- copper (Cu) in Fm3̄m, Cl_Cu–P_Cu defect pair, 108-site supercell, pair separation 4.59 Å, lattice-site separation 4.37 Å, 2 common host neighbors: DFT-r2SCAN change in the relaxation volume on pairing 0.2 Å³, largest displacement of a host atom 0.11 Å, Bader charge of Cl -0.61 e, shortest Cl-Cu distance 2.47 Å, displacement of Cl off the lattice site 0.20 Å, Bader charge of P -0.56 e